Computed values

| Compound | System | Method | Remark | Result |
|---|---|---|---|---|
| amorphous SiO2 with 4.1×10¹⁴ OH/cm² | reaction [C4H9O3P]H* + RuO4 → [C4H9O3P]ORuO2(OH)* at a full inhibitor layer of butylphosphonic acid (bound by BuPO3H2 + OH* → PC4H10O3* + H2O; 3.4 per nm²), less one molecule per cell,, 1.45 nm² cell | r²SCAN+rVV10 | one patch of a glass that a learned potential made; the slab has a lower form | reacting H-O distance at the transition state 1.12 Å; reacting C-O distance at the transition state 2.47 Å; reacting C-H distance at the transition state 1.49 Å |
| O-site F in amorphous In-Ga mixed oxide ([In]:[Ga] = 1:2) | at an O site originally bonded to Ga at 1.84 Å, Ga at 1.88 Å, In at 2.17 Å | HISS | a learned potential made the glass; not checked against measurements; one site in one model | reaction energy of filling the O vacancy (negative if favourable) (from ½F2, charge 0 when empty and +1 when filled, Fermi level at the conduction band minimum) -4.63 eV; reaction energy of filling the O vacancy (negative if favourable) (from ½F2, charge +2 when empty and +1 when filled, Fermi level at the conduction band minimum) -3.73 eV |
| Ru(0001) slab with an ordered (2×2) overlayer of O adatoms in threefold hcp positions (¼ monolayer) | C atom (bonded to 2 H and 2 C) of intact adsorbed EtCOOH, coverage 0.99 per nm² | r²SCAN ΔSCF on r²SCAN+rVV10 geometries | its lab check passed, but had no case like this; the hole is probably overscreened in this small cell | core-level C 1s binding energy (from the Fermi level, calibrated to one measured line) 285.62 eV |
| hydrolysis of the Ti–N bond by liquid water in the Ti(OH)3-NHTi(OH)3 cluster model of an oxidized titanium nitride surface | 3 further explicit waters, in pure water, hydrolysis | PBE0-D3(BJ)/SMD//B3LYP-D4 | this method missed its lab check; includes the metal's uptake of water; the metal may hold too few waters; forms with a further bridge, which can be much lower, were left out | Gibbs energy of the reactant complex relative to the separated reactants (25 °C) -17.1 kJ/mol; Gibbs energy of the transition state relative to the separated reactants (Ti-N breaks, 25 °C) 0.7 kJ/mol; Gibbs energy of the product complex relative to the separated reactants (25 °C) -60.6 kJ/mol |